Computed values

With r²SCAN, we obtain for CoAl2F9 [P-3m1] a density ρ of 3.18 g cm⁻³, an energy relative to competing phases of 39 meV/atom and an E_coh of 4.91 eV/atom.

With r²SCAN+rVV10, we obtain for PtC4O2N2H10Cl2 [P-1] a density ρ of 2.94 g cm⁻³, an energy relative to competing phases of 352 meV/atom and an E_coh of 4.03 eV/atom.

With r²SCAN, we obtain for Y20CrSi11 [Amm2] a density ρ of 4.45 g cm⁻³, an energy relative to competing phases of 36 meV/atom, an E_coh of 4.97 eV/atom and a DOS at the Fermi level of 0.50 per eV per atom.

Calculations on CaAu2Si [Cmcm, orthorhombic] with r²SCAN yield a density ρ of 9.20 g cm⁻³, an energy relative to competing phases of 38 meV/atom, an E_coh of 3.99 eV/atom and a DOS at the Fermi level of 0.41 per eV per atom.

Calculations on ScTiN2 [R-3m, rhombohedral] with r²SCAN yield a density ρ of 4.87 g cm⁻³, an energy relative to competing phases of -1 meV/atom and an E_coh of 6.64 eV/atom.

Calculations on RbPtAs [P21/c] with r²SCAN yield a density ρ of 7.01 g cm⁻³, an energy relative to competing phases of -75 meV/atom, an E_coh of 3.72 eV/atom and a DOS at the Fermi level of 0.22 per eV per atom.

With HSE06+D3, we obtain for TmOBr [P4/nmm] a density ρ of 7.85 g cm⁻³ and an energy relative to competing phases of -90 meV/atom.

Calculations on In5P3Te3 [Cm, monoclinic] with r²SCAN+rVV10 yield a density ρ of 5.31 g cm⁻³, an energy relative to competing phases of 26 meV/atom and an E_coh of 3.20 eV/atom.

Calculations on La2AgIn3 [P3m1, trigonal] with r²SCAN yield a density ρ of 7.25 g cm⁻³, an energy relative to competing phases of -16 meV/atom, an E_coh of 3.62 eV/atom and a DOS at the Fermi level of 0.12 per eV per atom.

Calculations on Zr5Si3N [P6_3/mcm, hexagonal] with r²SCAN yield a density ρ of 6.04 g cm⁻³, an energy relative to competing phases of 0 meV/atom, an E_coh of 6.42 eV/atom and a DOS at the Fermi level of 0.36 per eV per atom.

Calculations on Y2RhGe [P2_1/m, monoclinic] with r²SCAN yield a density ρ of 6.57 g cm⁻³, an energy relative to competing phases of 49 meV/atom, an E_coh of 5.31 eV/atom and a DOS at the Fermi level of 0.63 per eV per atom.

Calculations on Sc3SeS2 [Immm, orthorhombic] with r²SCAN+rVV10 yield a density ρ of 4.18 g cm⁻³, an energy relative to competing phases of 53 meV/atom, an E_coh of 5.62 eV/atom and a DOS at the Fermi level of 0.51 per eV per atom.

With r²SCAN+rVV10, we obtain for Zn7P10 [Fdd2, orthorhombic] a density ρ of 4.22 g cm⁻³, an energy relative to competing phases of 60 meV/atom and an E_coh of 3.02 eV/atom.

Calculations on bcc W with r²SCAN yield a density ρ of 19.19 g cm⁻³, an energy relative to competing phases of -1 meV/atom, an E_coh of 7.97 eV/atom and a DOS at the Fermi level of 0.38 per eV per atom. As measured, it has a density of 19.3 g/cm³ (bulk) and a cohesive energy of 8.8 eV per atom (sublimation energy).

With PBEsol, we obtain for Zr2ZnN [Cmcm, orthorhombic] a density ρ of 7.15 g cm⁻³, an energy relative to competing phases of 20 meV/atom and a DOS at the Fermi level of 0.55 per eV per atom.

Calculations on Fe17Ti11O42 [P1] with r²SCAN+U yield a density ρ of 4.85 g cm⁻³ and an energy relative to competing phases of 14 meV/atom.